Calculated properties

| Crystal | Symmetry | Case | experiment | Theory | Remark | Electron band mass [m_e] |
|---|---|---|---|---|---|---|
| rutile (TiO2) | - | - | TiO2 (anatase, I41/amd): electron mass = 1 m_e (smallest effective mass, slightly oxygen-deficient) | GGA-PBEsol | doubtful | 0.83 |
| monoclinic ordered Cd0.5Zn0.5ClBr | Cm, No. 8 | - | - | r2SCAN+D3(BJ) | - | 0.33 |
| SnS2 | - | nanosheet, in-plane εxx = εyy = +2% | - | DFT-LDA | - | 0.37 |
| MgZn5O6 | R3 | +2% biaxial strain in the (0001) plane, other dimensions held | - | GGA-PBE | - | 0.18 |
| trigonal ordered WS0.75Se1.25 | P3m1, No. 156 | - | - | r2SCAN+D3(BJ) | - | 0.41 |
| orthorhombic Zn7S6Se | Imm2, No. 44 | - | - | DFT-LDA | - | 0.16 |
| Ba2SrTi3O9 | P-3m1 | - | - | GGA-PBE | - | 0.59 |
| tetragonal In2YLaO6 | P4/mmm, No. 123 | - | - | r²SCAN | - | 0.71 |